{"formula": "Ca1 Co2 P2", "sg": "#139", "xc": "r²SCAN", "Co 3d electron count per atom (filled states)": 8.0, "mean energy of the filled cobalt 3d states measured from the Fermi level [eV]": -2.25, "P 3p electron count per atom (filled states)": 3.9, "mean energy of the filled phosphorus 3p states measured from the Fermi level [eV]": -4.84}